DFT results

We ran DFT (PBE) on Pt4B3 in C2/c (lattice fixed to that of Ni4B3) and found that its DOS within ~0.4 eV of EF is 0.213 states/eV per atom.
When Sr5Re5Si6 in Cm is calculated with r2SCAN meta-GGA, the DOS within ~0.4 eV of EF is 0.540 states/eV per atom.
When SbB3N4 in Amm2 is calculated with r2SCAN meta-GGA, the DOS within ~0.4 eV of EF is 0.217 states/eV per atom.
We ran optB88-vdW on In5Bi3 in I4/mcm (uniaxial [110] strain of -3%) and found that its DOS within ~0.4 eV of EF is 0.482 states/eV per atom.